Relaxed structures from a DFT study of Be on Ga's site next to Hf on Ga's site in Ga2O3 (C2/m); at a 6-fold site of Ga and a 4-fold site of Ga

They can include metastable forms, forms that only their symmetry keeps from distorting, and reference structures, such as a clean host or a free molecule. Many lattices were held, and may come from another functional. Learned potentials proposed many of the starting structures, and made any amorphous part.

A supercell with the defect (1 Be, 30 Ga, 1 Hf and 48 O atoms), relaxed in r2SCAN:
80
Lattice="-7.5171 -1.5199 5.6388 -6.1283 7.5996 -0.0022 -4.7395 -7.5996 -5.6432" pbc="T T T"
O -8.861 -3.046 -5.293
Ga -6.971 -6.091 -4.602
Ga -6.971 -3.059 -4.604
O -5.069 -6.098 -4.272
O -11.18 -1.525 -4.261
Ga -4.133 -4.558 -3.987
Ga -10.167 -3.03 -3.96
Ga -10.183 -0.006 -3.992
O -7.328 -7.602 -3.419
O -7.308 -4.566 -3.427
O -7.316 -1.55 -3.422
O -9.699 -6.082 -2.183
O -9.688 -3.04 -2.194
O -3.591 -1.499 -2.203
O -9.709 -0.014 -2.227
O -9.686 3.068 -2.249
Ga -6.815 -4.53 -1.654
Ga -12.975 -3.045 -1.674
Ga -6.793 -1.421 -1.658
Ga -12.93 0.015 -1.659
Be -6.77 1.481 -1.58
Ga -6.775 4.506 -1.563
O -5.897 2.899 -1.451
O -11.975 -4.57 -1.383
O -5.836 -2.995 -1.377
O -11.966 -1.529 -1.375
O -5.879 0.136 -1.361
O -11.934 1.542 -1.372
Ga -10.078 -7.618 -1.061
Ga -3.926 -3.027 -1.06
Ga -10.048 -1.513 -1.053
Ga -9.958 1.527 -1.093
Ga -10.065 -4.551 -1.05
Ga -3.99 0.016 -1.041
O -8.146 -1.517 -0.363
O -8.073 1.521 -0.428
O -8.158 -4.55 -0.338
O -14.301 -3.04 -0.346
O -14.285 -0.005 -0.343
O -2.059 -0.016 -0.344
O -8.166 4.57 -0.343
O -10.188 -0.005 0.323
O -10.188 3.044 0.311
O -10.268 -6.091 0.379
O -10.211 -3.053 0.361
O -16.336 -1.498 0.372
O -4.109 -1.518 0.354
O -4.099 1.528 0.366
Ga -8.31 -2.983 1.032
Ga -8.286 0.04 0.978
Ga -8.293 3.019 0.985
Ga -14.458 -1.564 1.108
Ga -8.355 6.078 1.054
Hf -14.453 1.46 1.238
O -12.579 -4.537 1.357
O -6.402 -3.063 1.388
O -12.532 -1.504 1.37
O -6.408 -0.004 1.412
O -12.431 1.514 1.389
O -6.407 3.048 1.379
Ga -11.556 -3.039 1.659
Ga -5.424 -1.527 1.675
Ga -11.449 -0.036 1.684
Ga -5.427 1.522 1.673
Ga -11.449 3.063 1.665
O -8.682 -1.488 2.185
O -8.698 1.528 2.174
O -8.714 4.538 2.195
O -8.688 -4.465 2.292
O -14.774 -0.104 2.4
O -11.075 6.069 3.447
O -11.007 -0.009 3.451
O -11.093 3.027 3.456
Ga -8.256 -1.537 3.971
Ga -8.252 1.511 3.96
O -7.247 -0.012 4.269
O -13.348 4.557 4.289
Ga -11.51 1.488 4.585
Ga -11.44 4.556 4.607
O -9.573 1.521 5.288

A supercell with the defect (1 Be, 30 Ga, 1 Hf and 48 O atoms), relaxed in HSE06:
80
Lattice="-7.5171 -1.5199 5.6388 -6.1283 7.5996 -0.0022 -4.7395 -7.5996 -5.6432" pbc="T T T"
O -8.855 -3.045 -5.282
Ga -6.966 -6.091 -4.603
Ga -6.966 -3.059 -4.603
O -5.062 -6.097 -4.274
O -11.17 -1.522 -4.265
Ga -4.136 -4.558 -3.986
Ga -10.172 -3.028 -3.964
Ga -10.185 -0.003 -3.991
O -7.302 -7.602 -3.419
O -7.283 -4.565 -3.426
O -7.293 -1.548 -3.42
O -9.726 -6.082 -2.187
O -9.712 -3.036 -2.197
O -3.614 -1.5 -2.205
O -9.731 -0.01 -2.225
O -9.714 3.068 -2.244
Ga -6.807 -4.528 -1.654
Ga -12.97 -3.043 -1.671
Ga -6.792 -1.42 -1.654
Ga -12.921 0.016 -1.661
Be -6.766 1.485 -1.583
Ga -6.775 4.499 -1.564
O -11.981 -4.568 -1.377
O -5.843 -2.992 -1.369
O -11.971 -1.527 -1.371
O -5.882 0.133 -1.36
O -11.941 1.543 -1.364
O -5.897 2.902 -1.434
Ga -10.083 -7.621 -1.068
Ga -10.071 -4.547 -1.057
Ga -3.93 -3.025 -1.058
Ga -10.052 -1.51 -1.052
Ga -9.957 1.529 -1.091
Ga -3.993 0.017 -1.045
O -8.161 -4.548 -0.352
O -14.304 -3.04 -0.355
O -8.15 -1.516 -0.367
O -14.287 -0.004 -0.358
O -2.059 -0.017 -0.353
O -8.078 1.521 -0.432
O -8.168 4.567 -0.351
O -10.187 -0.008 0.337
O -10.186 3.045 0.327
O -10.271 -6.091 0.386
O -10.21 -3.054 0.37
O -16.333 -1.496 0.381
O -4.105 -1.518 0.364
O -4.094 1.527 0.375
Ga -8.309 -2.983 1.035
Ga -8.283 0.04 0.981
Ga -8.29 3.02 0.989
Ga -14.457 -1.565 1.113
Ga -8.349 6.079 1.054
Hf -14.453 1.459 1.215
O -12.573 -4.539 1.355
O -6.398 -3.063 1.384
O -12.529 -1.505 1.367
O -6.402 -0.005 1.404
O -12.432 1.513 1.39
O -6.401 3.05 1.378
Ga -11.562 -3.04 1.657
Ga -5.429 -1.528 1.67
Ga -11.46 -0.036 1.683
Ga -5.433 1.523 1.666
Ga -11.458 3.061 1.665
O -8.658 -1.493 2.19
O -8.671 1.527 2.179
O -8.688 4.543 2.198
O -8.668 -4.478 2.288
O -14.756 -0.092 2.393
O -11.028 -0.01 3.447
O -11.101 6.067 3.443
O -11.112 3.026 3.454
Ga -8.247 -1.542 3.975
Ga -8.243 1.51 3.964
O -7.252 -0.014 4.274
O -13.353 4.549 4.293
Ga -11.511 1.486 4.583
Ga -11.443 4.552 4.605
O -9.572 1.521 5.279

A supercell with the defect (1 Be, 30 Ga, 1 Hf and 48 O atoms), relaxed in PBEsol:
80
Lattice="-7.5171 -1.5199 5.6388 -6.1283 7.5996 -0.0022 -4.7395 -7.5996 -5.6432" pbc="T T T"
O -8.862 -3.046 -5.295
Ga -6.97 -6.09 -4.601
Ga -6.969 -3.059 -4.602
O -5.066 -6.098 -4.272
O -11.177 -1.524 -4.26
Ga -4.133 -4.558 -3.985
Ga -10.168 -3.029 -3.959
Ga -10.183 -0.005 -3.99
O -7.334 -7.602 -3.419
O -7.314 -4.566 -3.427
O -7.321 -1.55 -3.422
O -9.693 -6.082 -2.183
O -9.683 -3.04 -2.195
O -3.587 -1.5 -2.203
O -9.704 -0.014 -2.226
O -9.679 3.067 -2.248
Ga -6.816 -4.532 -1.654
Ga -12.974 -3.045 -1.676
Ga -6.791 -1.422 -1.66
Ga -12.93 0.017 -1.661
Be -6.777 1.481 -1.581
Ga -6.774 4.507 -1.561
O -5.9 2.899 -1.458
O -11.977 -4.569 -1.384
O -5.839 -2.996 -1.377
O -11.969 -1.528 -1.375
O -5.881 0.134 -1.36
O -11.936 1.542 -1.373
Ga -10.079 -7.617 -1.063
Ga -10.066 -4.551 -1.051
Ga -3.928 -3.027 -1.063
Ga -10.051 -1.514 -1.055
Ga -9.959 1.527 -1.095
Ga -3.993 0.015 -1.045
O -8.146 -1.516 -0.363
O -8.073 1.521 -0.428
O -8.158 -4.553 -0.336
O -14.3 -3.04 -0.346
O -14.284 0.001 -0.342
O -2.059 -0.016 -0.345
O -8.165 4.569 -0.342
O -10.189 -0.006 0.323
O -10.188 3.044 0.311
O -10.268 -6.091 0.38
O -10.211 -3.054 0.36
O -16.335 -1.496 0.372
O -4.109 -1.519 0.353
O -4.1 1.528 0.365
Ga -8.308 -2.983 1.034
Ga -8.285 0.04 0.98
Ga -8.293 3.018 0.989
Ga -14.457 -1.564 1.111
Ga -8.354 6.079 1.057
Hf -14.454 1.458 1.245
O -12.576 -4.538 1.357
O -6.399 -3.062 1.389
O -12.53 -1.503 1.37
O -6.406 -0.003 1.414
O -12.43 1.514 1.386
O -6.404 3.048 1.377
Ga -11.557 -3.038 1.66
Ga -5.423 -1.527 1.676
Ga -11.45 -0.035 1.685
Ga -5.426 1.523 1.675
Ga -11.45 3.063 1.665
O -8.688 -1.489 2.184
O -8.704 1.527 2.175
O -8.72 4.538 2.195
O -8.692 -4.465 2.293
O -14.777 -0.108 2.405
O -11.068 6.07 3.446
O -11.002 -0.009 3.451
O -11.086 3.026 3.455
Ga -8.254 -1.537 3.97
Ga -8.25 1.511 3.96
O -7.249 -0.012 4.27
O -13.348 4.557 4.288
Ga -11.514 1.489 4.581
Ga -11.44 4.556 4.603
O -9.573 1.521 5.287

A supercell with the defect (1 Be, 30 Ga, 1 Hf and 48 O atoms), relaxed in RPBE:
80
Lattice="-7.5171 -1.5199 5.6388 -6.1283 7.5996 -0.0022 -4.7395 -7.5996 -5.6432" pbc="T T T"
O -8.878 -3.049 -5.31
Ga -6.983 -6.091 -4.591
Ga -6.982 -3.06 -4.595
O -5.078 -6.1 -4.261
O -11.189 -1.529 -4.247
Ga -4.136 -4.558 -3.988
Ga -10.162 -3.031 -3.952
Ga -10.184 -0.009 -3.992
O -7.384 -7.602 -3.407
O -7.365 -4.566 -3.417
O -7.37 -1.552 -3.416
O -9.624 3.07 -2.267
O -9.644 -6.082 -2.184
O -9.633 -3.046 -2.198
O -3.542 -1.495 -2.21
O -9.659 -0.021 -2.238
Ga -6.825 -4.531 -1.652
Ga -12.982 -3.048 -1.679
Ga -6.793 -1.416 -1.665
Ga -12.937 0.019 -1.654
Be -6.785 1.479 -1.584
Ga -6.772 4.51 -1.556
O -5.901 2.891 -1.489
O -11.969 -4.573 -1.398
O -5.831 -2.995 -1.394
O -11.964 -1.53 -1.388
O -5.879 0.144 -1.369
O -11.924 1.544 -1.393
Ga -10.068 -7.615 -1.064
Ga -10.054 -4.556 -1.05
Ga -3.917 -3.027 -1.078
Ga -10.043 -1.517 -1.063
Ga -3.989 0.017 -1.05
Ga -9.944 1.526 -1.114
O -8.133 -1.518 -0.354
O -8.051 1.522 -0.434
O -8.146 -4.56 -0.314
O -14.291 -3.04 -0.333
O -14.274 0.002 -0.316
O -2.053 -0.016 -0.331
O -8.157 4.572 -0.331
O -10.219 -3.054 0.349
O -4.122 -1.518 0.34
O -10.196 -0.002 0.304
O -10.195 3.041 0.288
O -10.268 -6.093 0.378
O -16.345 -1.496 0.362
O -4.113 1.53 0.356
Ga -8.312 -2.984 1.042
Ga -8.29 0.041 0.978
Ga -8.299 3.017 0.988
Ga -14.465 -1.562 1.12
Ga -8.369 6.079 1.069
Hf -14.462 1.458 1.28
O -12.586 -4.535 1.366
O -6.402 -3.064 1.403
O -12.534 -1.5 1.382
O -6.415 -0.004 1.434
O -12.433 1.515 1.386
O -6.411 3.047 1.386
Ga -11.551 -3.037 1.661
Ga -5.417 -1.527 1.681
Ga -11.438 -0.033 1.687
Ga -5.421 1.522 1.683
Ga -11.436 3.062 1.663
O -8.735 -1.485 2.187
O -8.752 1.528 2.172
O -8.773 4.532 2.2
O -8.735 -4.454 2.306
O -14.816 -0.117 2.428
O -10.956 -0.007 3.448
O -11.017 6.073 3.443
O -11.042 3.025 3.45
Ga -8.266 -1.533 3.966
Ga -8.262 1.51 3.953
O -7.243 -0.01 4.261
O -13.34 4.564 4.276
Ga -11.512 1.489 4.573
Ga -11.43 4.56 4.595
O -9.566 1.521 5.299
